DFT results

Calculations on an O atom (bonded to 2 Ga and 1 Zn; 3.15 Å from the defect) at an O vacancy holding two H (charge +2; as one H on metal and a hydroxyl; the missing O was bonded to 2 Ga and 2 Zn; nearest metals Ga at 1.7 Å, Ga at 2.3 Å, Zn at 2.4 Å, Zn at 2.5 Å and Ga at 3.5 Å) in a-Ga-Zn-O (cation ratio Ga:Zn = 2:1) with LAK on r²SCAN geometries (remark: such values missed their lab check; a learned potential made the glass) yield a C_Q(¹⁷O) of 4.47 MHz. With r2SCAN, we obtain for tellurium-site phosphorus adjacent to tellurium-site phosphorus (P(Te)–P(Te)) in cadmium(II) telluride (charge +2, C1 symmetry, further mode above the host's phonon bands: the 2nd highest of 3, largest on a Cd with 3 Te as neighbours) a vibrational frequency in the harmonic approximation of 171 cm-1. With harmonic transition-state theory on rev-vdW-DF2, we obtain for the reaction SiH3CH3* → CH3* + SiH3* on Si-terminated tetragonal MoSi2(112) precovered with 3.6 (Cp) per nm² (1.65 nm² surface supercell) (remark: this method missed its lab check on clean surfaces' barriers; the layer rearranges into a higher form than its reference, and a lower one may exist; the barrier may be too high, as the path starts above the reactants' lowest state; the search may have missed a lower arrangement of the layer) a log10 k_b (s⁻¹ per site, unit coverages) at 300 °C of -8.4. With HSE06-D3//r²SCAN+rVV10, we obtain for EtOH adsorbed on fluorinated bixbyite In2O3(111), with 10.1 F per nm² (adsorbed without dissociation, 0.56/nm²) (remark: not checked against measurements; one of several forms of this termination; a bond of the surface opens) an adsorbate binding energy E_b (more negative = stronger binding) of -1.48 eV.